Calculated properties

Q: What does r2SCAN on r2SCAN+rVV10 geometries give for a surface Al atom (bonded to 3 N and F; 1.8 Å below the adsorbate-free surface's top heavy atom; one of 3 alike) beside reacted SiMe3Cl (split into C3H9Si (on F) and Cl (on Al)) on (0001)-oriented AlN with three-quarters of a monolayer of fluorine atoms, referenced to the topmost aluminum layer (coverage 1.00 per nm²) (remark: the slab has an unscreened polarization field; other products may be lower)?
A: The Bader charge on Al in the ground state is 2.43 e, the q_Bader(Al) with the core hole (hole charge included) is 2.69 e and the CLS_max − CLS_min for Al 2p3/2 over like atoms (initial state) is 0.44 eV.